Calculated properties

According to HSE, a Mn atom occupying an In lattice site (Mn_{In}) in c-indium oxide (charge +1, spin 3/2, on the In site with 6 O at a mean 2.18 Å, about S6 symmetry, nucleus: Mn with 6 O at 1.96 Å, part of the defect and with the most spin) has a net spin on the atom (in its Voronoi cell) of 3.137 electrons, a net s spin on the atom (in its PAW sphere) of 0.020 electrons, a net p spin on the atom (in its PAW sphere) of 0.033 electrons and a net d spin on the atom (in its PAW sphere) of 3.084 electrons. At the r2SCAN on HSE06 geometries level, W on Si's site in 4H-SiC (P63mc) (4H polytype, charge -1, spin 3/2, on the hexagonal site of Si, about C3v symmetry, nucleus: Si with 4 C at 1.85 to 1.90 Å, 3.11 Å from the atom with the most spin, mean of 6 alike) shows a net spin on the atom (in its Voronoi cell) of 0.037 electrons. According to HSE, the C–O complex (C_{Si}–O_{N}) in beta-silicon nitride (charge -2, spin 1/2, on the N site with 3 Si at a mean 1.74 Å, about C1 symmetry, nucleus: Si with 4 N at 1.72 to 1.74 Å, 2.51 Å from the atom with the most spin) has a net spin on the atom (in its Voronoi cell) of 0.007 electrons, a net s spin on the atom (in its PAW sphere) of 0.001 electrons, a net p spin on the atom (in its PAW sphere) of 0.001 electrons and a net d spin on the atom (in its PAW sphere) of 0.003 electrons. At the r2SCAN on HSE06 geometries level, Hf on In's site next to a vacancy of Zn in InGaZnO4 (P2/m) (Ga and Zn ordered in rows, charge 0, spin 1/2, on the In site with 6 O at a mean 2.19 Å, about C1 symmetry, nucleus: O with 1 Hf at 2.00 Å and 2 In at 2.11 Å, 3.06 Å from the atom with the most spin) (remark: this charge is never the stable one) shows a net spin on the atom (in its Voronoi cell) of 0.044 electrons. According to PBEsol on HSE06 geometries, N on Si's site in zinc-blende SiGe (F-43m) (an ordered alloy, charge 0, spin 1/2, about Td symmetry, nucleus: Ge with 4 Si at 2.40 Å, 5.71 Å from the atom with the most spin, mean of 12 alike) has a net spin on the atom (in its Voronoi cell) of 0.000 electrons. At the r2SCAN on HSE06 geometries level, a La monovacancy (V_{La}) in hexagonal lanthanum oxide (charge -2, spin 1/2, about Cs symmetry, nucleus: La with 7 O at 2.30 to 2.96 Å, 2.86 Å from the atom with the most spin, mean of 2 alike) (remark: this charge is never the stable one; the state is in doubt) shows a net spin on the atom (in its Voronoi cell) of -0.007 electrons. At the DD-PBE0 on HSE06 geometries level, Si on the Hf site (Si_{Hf}) in hafnium silicate (HfSiO4) (I41/amd) (charge -1, spin 1/2, about C1 symmetry, nucleus: Hf with 8 O at 2.07 to 2.27 Å, 6.85 Å from the atom with the most spin) shows a net spin on the atom (in its Voronoi cell) of 0.001 electrons. At the r2SCAN on HSE06 geometries level, O on N's site next to a vacancy of N in Si2N2O (Cmc21) (charge -1, spin 1/2, about C1 symmetry, nucleus: Si with 1 O at 1.63 Å and 3 N at 1.71 to 1.73 Å, 5.26 Å from the atom with the most spin) shows a net spin on the atom (in its Voronoi cell) of 0.013 electrons. According to PBEsol on HSE06 geometries, Al on Hf's site next to interstitial H in monoclinic HfO2 (P21/c) (charge +1, spin 1/2, about C1 symmetry, nucleus: Hf with 7 O at 2.02 to 2.25 Å, 2.2 Å from the atom with the most spin) (remark: a lower, rearranged state exists) has a net spin on the atom (in its Voronoi cell) of -0.005 electrons. At the r2SCAN on HSE06 geometries level, the Zr–H complex (Zr_{Si}–H_{i}) in alpha-quartz silica (charge 0, spin 1/2, about C1 symmetry, nucleus: Si with 4 O at 1.61 to 1.67 Å, 3.14 Å from the atom with the most spin) (remark: this charge is never the stable one) shows a net spin on the atom (in its Voronoi cell) of 0.081 electrons. At the r2SCAN on HSE06 geometries level, a vacancy of Ge next to a vacancy of Ge in diamond-cubic Ge (Fd-3m) (at the measured lattice, charge -3, spin 1/2, about C1 symmetry, nucleus: Ge with 3 Ge at 2.49 to 2.52 Å, with the most spin) (remark: probably depends on the cell's size; sensitive to the k-mesh) shows a net spin on the atom (in its Voronoi cell) of 0.156 electrons. At the HSE level, an oxygen–zirconium divacancy (V_{O}–V_{Zr}) in HZO (HfZrO4) (Pc) (polar orthorhombic phase, Hf and Zr in alternate (001) planes, charge -1, spin 1/2, on the O site with 1 Hf and 2 Zr at a mean 2.11 Å, about C1 symmetry, nucleus: Hf with 7 O at 2.04 to 2.26 Å, 2.09 Å from the atom with the most spin) (remark: this charge is never the stable one) shows a net spin on the atom (in its Voronoi cell) of -0.014 electrons, a net s spin on the atom (in its PAW sphere) of -0.001 electrons, a net p spin on the atom (in its PAW sphere) of -0.001 electrons and a net d spin on the atom (in its PAW sphere) of -0.014 electrons.